Computed values

Within HSE, LuLi4O2F3 (R3m) is found to have a volume per atom of 11 Å³ per atom.
Zr3Nb2Ge3B (P63/mcm) was studied in a learned potential, which relaxed it where DFT didn't, where its V (MLIP-relaxed) equals 16.53 Å³ per atom, its ML-potential formation energy at its own relaxed geometry equals -0.853 eV per atom and its energy above hull (E_hull) from relaxation with only a machine learning interatomic potential equals 9 meV/atom.
Within r²SCAN, Rb2FeO3 (Cmcm) is found to have a calculated density of 4.55 g/cm3 and an E_coh of 4.07 eV per atom.
V2CeSi2N (P4/mmm) was studied in GGA-PBE, where its volume per atom equals 15 Å³ per atom.